DFT results

rock-salt ZrN(001) surface [Fm-3m], film thickness 11.4 Å | SevenNet-0 (machine-learned potential) | E_surf 1.15 J m-2
Bi2CsF7, (100)-oriented film, ca. 7 Å thick, in the ordered crystal's own setting, outermost F sites occupied by Cl | HSEsol | calculated minimum direct energy gap 4.614 eV
WSO2 [Cmmm] | PBEsol | electronic density of states near the Fermi level (within about 0.4 eV) 0.286 states/eV per atom
VTiTa3C5(110) surface [I4mm], film thickness 8.7 Å | HSE06 | E_vac − E_F 3.63 eV
LiHTe(110) surface [Pmc21], film thickness 3.7 Å | PBEsol+D3(BJ) | calculated minimum direct energy gap 3.224 eV
RhIr3 [I4/mmm] | MACE-MPA-0 (machine-learned potential) | atomic volume 14.3 Å3/atom
MgHg2ZnTe4 [R3m] | HSE06 | atomic volume 33.4 Å3/atom
SnAu2In2(10-10) surface [P-3m1], film thickness 11.9 Å | rev-vdW-DF2 | electronic density of states near the Fermi level (within about 0.2 eV) 0.483 states/eV per atom
ScHfIrCo [F-43m] | LDA | electronic density of states near the Fermi level (within about 0.2 eV) 0.752 states/eV per atom | average electron speed at the Fermi level 3.644 10⁵ m/s | spin polarization P close to the Fermi level -7.87 % | maximum site-projected spin moment 0.610 μB
Zn2IrTi(110) surface [F-43m], film thickness 6.5 Å | optPBE-vdW (remark: doubtful: it includes the strain energy of another functional's geometry) | E_surf 1.51 J m-2
Zn2ZrMg(110) surface [P4/mmm], film thickness 8.7 Å | PBEsol | electronic density of states near the Fermi level (within about 0.2 eV) 0.672 states/eV per atom
Pt7ZnCu [P312] | r2SCAN | atomic volume 14.7 Å3/atom
Zn5CdO6 [Pm], Y_{Zn} (site 4 of 5), site fraction 1/10 | HSE06 | substitutional energy -3.25 eV
In2La3Ge [P-3m1] | AM05 | electronic density of states near the Fermi level (within about 0.2 eV) 0.511 states/eV per atom
GaNi2Ca2C(100) surface [Immm], film thickness 8.0 Å | PBEsol | E_surf 1.45 J m-2
SnIr [P-3m1], Mo_{Sn}, site fraction 1/18 | r2SCAN | electronic density of states near the Fermi level (within about 0.4 eV) 0.403 states/eV per atom
VZrHf2N4 [R3m], Ti_{Hf} (site 2 of 2), site fraction 1/8 | PBEsol (remark: doubtful: the cells may differ in a second way, such as a distortion that only some of them made, so their differences needn't come from the stated change) | cell parameter a 3.131 angstrom | cell length c 30.22 angstrom | average distance from the impurity site to the 6 nearest atoms 2.196 angstrom | ΔV_atom/V_atom -0.826 %
Ni9RhFe2 [P4/mmm], neutral V_{Ni} (site 1 of 4), 48 atoms/cell | PBEsol | electronic density of states near the Fermi level (within about 0.4 eV) 1.093 states/eV per atom | spin polarization P close to the Fermi level -49.07 % | total magnetic moment per cell 49.06 μB | maximum site-projected spin moment 2.881 μB
Ti2Sn [P63/mmc] | WC | electronic density of states near the Fermi level (within about 0.4 eV) 0.918 states/eV per atom
Ni6AlTe2 [Cm], neutral Ni-on-Te antisite (5-fold site), 36-atom cell | PBEsol | electronic density of states near the Fermi level (within about 0.4 eV) 0.983 states/eV per atom | spin polarization P close to the Fermi level -8.90 % | total magnetic moment per cell 1.217 μB | maximum site-projected spin moment 0.681 μB
NbSe2 [P63/mmc] | OFR2 | electronic density of states near the Fermi level (within about 0.4 eV) 0.619 states/eV per atom
AlGa2As3(100) surface [C2], film thickness 6.0 Å | r2SCAN | ionization potential 5.34 eV
GdP5 [P21/m], (001) surface, 5.2 Å film | PBEsol+SOC (remark: doubtful: the cells may differ in a second way, such as a distortion that only some of them made, so their differences needn't come from the stated change) | E_surf 0.97 J m-2
PtBa(11-20) surface [P63/mmc], film thickness 5.0 Å | HSE06 | calculated bandgap energy 0.00 eV
NiMg2S2O2 [Cmmm] | r2SCAN | volumetric mass density 3.662 g/cm^3 | average nearest-neighbor distance 2.030 angstrom | cell parameter a 7.139 angstrom | cell parameter along the b axis 8.029 angstrom | cell length c 3.219 angstrom | average nearest-neighbor distance around O (CN = 4) 1.989 angstrom
Sc2La5Mg [I4mm] | HSE06 (remark: doubtful: it relaxed to a cell whose proportions differ from the given one's by over 8%) | electronic density of states near the Fermi level (within about 0.4 eV) 0.923 states/eV per atom
Pt2OCl2 [I41/amd] | MACE-MPA-0 (machine-learned potential) | heat of formation -0.32 eV/atom
SnNi2Y2, (100)-oriented film, ca. 7 Å thick, in the ordered crystal's own setting, outermost Ni sites occupied by Cu | vdW-DF-C09 | E_vac − E_F 2.69 eV
ordered LiCl0.5Br0.5 [P-4m2], S_{Br}, site fraction 1/8 | DD-PBE0 | calculated maximum gap around the Fermi energy 3.835 eV | calculated E_LUMO − E_HOMO 3.312 eV | total magnetic moment per cell 1 μB | maximum site-projected spin moment 0.513 μB
Al4PdY5(110) surface [P4/mmm], film thickness 10.0 Å | r2SCAN | average nearest-neighbor distance 3.032 angstrom | z_max − z_min of the slab's atomic positions 8.135 angstrom | separation of the closest pair of atoms 2.813 angstrom
HfTe [P4/nmm], free-standing 2D crystal, number of layers: 3 | LDA | cleavage energy 0.54 J m-2
Ga3AlP4 [P3m1] | HSE06 | calculated maximum gap around the Fermi energy 2.141 eV | calculated E_LUMO − E_HOMO 2.141 eV